Calculated properties

| crystal | space group | method | E_form [eV per atom] |
|---|---|---|---|
| NbLaMg2O6 | No. 146 | SevenNet-0 (machine-learned potential) | -2.87 |